First-principles data

Formula	System	Theory	Remark	Log10 of the uptake rate on Ru(0001) over that on fluorinated SiO2 (150 °C)	Log10 of the uptake rate on Ru(0001) over that on fluorinated SiO2 (250 °C)	Log10 of the uptake rate on Ru(0001) over that on fluorinated SiO2 (350 °C)
bare Ru(0001) versus amorphous SiO2 with 4.1 F per nm²	initial uptake of tricarbonyl(trimethylenemethane)ruthenium after the inhibitor aniline (100 Pa; a layer with a one-molecule gap in each cell wherever it stays), precursor at 10 Pa	transition-state theory on optB88-vdW//r²SCAN+rVV10 (no better than guessing on published processes)	r2SCAN+rVV10 missed its lab check on sticking probabilities; first steps on ideal surfaces, not a film's selectivity; one patch of a glass that a learned potential made; the slab has a lower form; this approach missed its lab check on selectivity; uptake on Ru(0001) may be too high; uptake on fluorinated SiO2 may be too low	19.2	16.2	14.2